DFT results

Al1 B2 [P6/mmm] by r2SCAN+rVV10 → N(E) within ~0.4 eV of EF 0.117 states/eV per atom
Cd1 Hg1 Te2 [P4/mmm], periodic 3/3 multilayer by PBEsol → volume per atom 27.2 A^3/atom
Al10 Mo1 W1 [P321], periodic 2/2 multilayer by r²SCAN → density 5.030 g/cm^3, ⟨dNN⟩ 2.734 Å, lattice parameter a 4.871 Å, unit-cell parameter c 17.66 Å, W–neighbour distance averaged over the 12 closest atoms 2.774 Å, Mo–neighbour distance averaged over the 12 closest atoms 2.773 Å
Ba1 Ga1 Nb1 O6 Sr1 [F-43m], periodic 1/1 multilayer by r2SCAN+rVV10 → hole effective mass mh* harmonically averaged over directions 1.260 m_0
Ag2 Al1 O4 Sc1 [P2/m], periodic 1/1 multilayer by LDA (remark: doubtful: it includes the strain energy of another functional's geometry) → formation energy -2.35 eV atom⁻¹
TaFe2Ni2Zn [P-4m2], 2 + 2 superlattice by LDA (remark: doubtful) → volume per atom 11.5 A^3/atom
AlInSe2 [Pmmm], 3 + 3 superlattice by MS-B86bl → formation energy -0.44 eV atom⁻¹
HfO2 [Pmn21] by PBEsol (remark: doubtful) → hole effective mass mh* harmonically averaged over directions 3.301 m_0